Simulation summary

A Ti atom (in Cl3Ti; bonded to 3 Cl, and to 3 O of the surface) of the adsorbed product of the step O-H* + TiCl4 → O-TiCl3* + HCl on hydroxylated β-Ga2O3(010), with 5.8 terminal OH and 5.8 bridging OH per nm² (coverage 0.73 per nm²) was studied in r²SCAN ΔSCF on r²SCAN+rVV10 geometries (remark: not checked against measurements; the product may have lower forms; less sure for a transition metal in a compound), where its initial-state contribution to the titanium 2p3/2 chemical shift from titanium with 4 bonded chlorine neighbours in TiCl4 vapour equals -0.08 eV.